Q: What does hybrid DFT (HSE06) give for rhombohedral Mg2Pb3S3Se2 in R-3m, No. 166 (biaxially strained by +2% in the (10-10) plane)?
A: The calculated minimum vertical band gap is 1.483 eV, the strain energy is 6.007 meV/atom and the direction-averaged in-plane stress σip (positive for tension) is 1.968 GPa.

Q: What does DFT-PBEsol give for AlB2-type HfB2 in P6/mmm?
A: The phonon-limited in-plane resistivity ρab at 300 K is 4.437 μΩ·cm, the electron-phonon coupling constant λ is 0.122 and the electron mean free path λ (300 K) is 48.44 nm.
In the lab, it shows a resistivity of 8.8 μΩ cm (293 K).

Task: estimate the LAK result for ZrTaW2Ge2 in P4mm (remark: doubtful: it includes the strain energy of another functional's geometry).
Answer: formation energy -0.2 eV/atom

Q: What does DFT (r2SCAN) give for rhombohedral Li2TlAsBr6 in R-3, No. 148?
A: The cell volume per atom is 31 Å³/atom.

Task: estimate the DFT-PBEsol result for rhombohedral Ba2Rh2Zn in R-3m, No. 166 (remark: doubtful: the cell's symmetry or starting geometry may have kept it from a lower structure; without LO-TO splitting).
Answer: ω_max(Γ) 217 cm^-1

Q: What does DFT-PBEsol give for tetragonal TiVW in P4/nmm, No. 129?
A: The elastic tensor component C33 is 245.5 GPa, the elastic tensor component C44 is 27.96 GPa, the free-carrier plasma energy averaged over all directions is 5.470 eV, the basal-plane Drude plasma energy ħω_p is 6.121 eV, the free-carrier plasma energy in the c direction is 3.849 eV and the ρ × λ (directional average) is 5.889 10⁻¹⁶ Ω m².

Task: estimate the DFT (r2SCAN) result for tetragonal W2IrCu in I4/mmm, No. 139.
Answer: cell volume per atom 14 Å³/atom

Task: estimate the DFT (r2SCAN) result for Bi-I ([1-100] axis strained uniaxially by -1.5%) (remark: without LO-TO splitting).
Answer: ω_max(Γ) 115 cm^-1
In experiments on unstrained Bi (rhombohedral, R-3m), the highest zone-centre phonon is 90 cm⁻¹ (single crystal, 300 K, Raman scattering).

Q: What does DFT (r2SCAN) give for trigonal HgMg3SeTe3 in P3m1, No. 156?
A: The cell volume per atom is 32 Å³/atom.

Task: estimate the DFT-PBEsol result for AlB2P2As in I-4m2.
Answer: elastic tensor component C13 74.29 GPa, elastic tensor component C33 247.7 GPa, elastic tensor component C44 99.27 GPa, Poisson's ratio (Voigt–Reuss–Hill average) 0.211, HV (empirical estimate) 13.35 GPa and longitudinal wave velocity of the polycrystalline aggregate 8.397 km s⁻¹

Q: What does r2SCAN+D3(BJ) give for orthorhombic S in Cmme, No. 67 (at p = 8 GPa)?
A: The frequency of the lowest Γ-point optical mode (negative values denote imaginary frequencies) is 119.0 cm^-1.

Task: estimate the hybrid DFT (HSE06) result for orthorhombic V3In in Cmmm, No. 65.
Answer: calculated band gap Eg 0.0 eV
As measured, V3In (A15, Pm-3n) has a band gap of 0 eV (a metal, no gap).

Task: estimate the DFT (LDA) result for TiTa2W in C2 (remark: doubtful: it includes the strain energy of another functional's geometry).
Answer: E_mix (ref. TiW3 and TiTa3, both Immm) -34.91 meV/atom

Q: What does DFT-PBEsol give for orthorhombic YCN2F in Cmcm, No. 63?
A: The polarization-averaged long-wavelength refractive index is 2.060.

Task: estimate the DFT (r2SCAN) result for trigonal RbSrSbCl6 in P312, No. 149.
Answer: formation energy -1.9 eV/atom

Q: What does DFT (r2SCAN) give for monoclinic CaZnF5 in C2/c, No. 15?
A: The frequency of the lowest Γ-point optical mode (negative values denote imaginary frequencies) is 27.53 cm^-1.